First-principles data

Task: estimate the r2SCAN+rVV10 result for K2Zn2MnTe4 [C2/m].
Answer: mean electron effective mass 0.41 electron masses

Task: estimate the r2SCAN+U shifted to the HSE06 gap result for U2CeBa3O9 [P3m1, No. 156].
Answer: refractive index at long wavelengths 2.03, electronic permittivity 4.14, refractive index at 589 nm 2.13, birefringence at long wavelengths 0.005, birefringence at 589 nm 0.062 and onset of direct absorption at 1 per μm 2.25 eV

Task: estimate the r2SCAN with spin–orbit coupling result for TiHfS6 [Pm, No. 6].
Answer: valence spin splitting 0.00 meV and conduction spin splitting 0.00 meV

Task: estimate the DFT-r2SCAN result for OsYBaO6 [P312, No. 149].
Answer: effective density of valence states at 300 K 6.4e+20 per cm³, distance to the next valence band of its spin 1.68 eV and distance to the valence top of the other spin 1.42 eV

Task: estimate the DFT-r2SCAN result for Tl5AtF8 [I-4, No. 82].
Answer: nearest neighbours (At–F) 2.11 Å and nearest neighbours (Tl–F) 2.47 Å

Task: estimate the DFT-HSE06 result for ReLiRbBr6 [P-31c, No. 163].
Answer: calculated band gap 2.9 eV

Q: What does DFT-r2SCAN give for Ag7PS6 [P213, No. 198]?
A: The shear modulus is 14.0 GPa, the Young's modulus is 38.2 GPa, the Poisson ratio is 0.37, the density is 5.72 g/cm³, the hydrostatic bulk modulus is 49.1 GPa and the universal anisotropy index is 0.09.

Task: estimate the DFT-r2SCAN result for RhScSb [F-43m, No. 216].
Answer: calculated band gap 0.0 eV

Q: What does r2SCAN+rVV10 give for CdCaRb2As2 [P-4m2, No. 115]?
A: The field gradient Vzz (Rb) is -0.98 ×10²¹ V/m², the field gradient's asymmetry (Rb) is 0.28, the quadrupole coupling size (Rb) is 3.17 MHz, the highest NQR line (Rb) is 1.60 MHz, the field gradient Vzz (Ca) is 0.76 ×10²¹ V/m² and the field gradient's asymmetry (Ca) is 0.00.

Task: estimate the DFT-r2SCAN result for Al2Zn15La2 [R-3m, No. 166].
Answer: shear modulus 63.7 GPa, Young's modulus 154 GPa, Poisson ratio 0.21, density 6.99 g/cm³, hydrostatic bulk modulus 88.4 GPa and universal anisotropy index 0.01

Q: What does r2SCAN+rVV10 give for BaPd2Bi2 [P4/nmm]?
A: The mean Bader charge (Ba) is 1.29 e, the mean Bader charge (Pd) is -0.62 e and the mean Bader charge (Bi) is -0.03 e.

Task: estimate the DFT-r2SCAN result for Rh3CaGe2 [P6/mmm, No. 191].
Answer: field gradient Vzz (Ca) 0.97 ×10²¹ V/m², field gradient's asymmetry (Ca) 0.00, quadrupole coupling size (Ca) 0.952 MHz, highest NQR line (Ca) 0.204 MHz, field gradient Vzz (Rh) 5.91 ×10²¹ V/m² and field gradient's asymmetry (Rh) 0.28

Task: estimate the DFT-r2SCAN result for ZnAg4La [F-43m, No. 216].
Answer: plasma frequency 4.22 eV, rms Fermi velocity 5.40 ×10⁵ m/s and resistivity times mean free path 15.3 ×10⁻¹⁶ Ω m²

Q: What does r2SCAN+U give for PuIn2AuO8 [C2/m, No. 12]?
A: The energy above hull is 125 meV/atom and the density is 8.23 g/cm³.

Q: What does DFT-r2SCAN give for Ba2ZnIn3Ga4 [P-4m2]?
A: The states at the Fermi level per eV per atom of its element (Ba 5d) is 0.32, the states at the Fermi level per eV per atom of its element (Zn 3d) is 0.010, the states at the Fermi level per eV per atom of its element (In 5s) is 0.034, the states at the Fermi level per eV per atom of its element (In 5p) is 0.24, the states at the Fermi level per eV per atom of its element (Ga 4s) is 0.057 and the states at the Fermi level per eV per atom of its element (Ga 4p) is 0.37.

Task: estimate the DFT-r2SCAN result for Rh2TmSi2 [I4/mmm, No. 139].
Answer: unscreened plasma energy of free electrons 4.43 eV, least unscreened plasma energy over polarisations 3.83 eV, lowest plasmon 17.06 eV, plasmonic quality −ε1/ε2 at 633 nm 0.17, sunlight absorbed by an opaque piece 42 % and daylight through a 10 nm film 28 %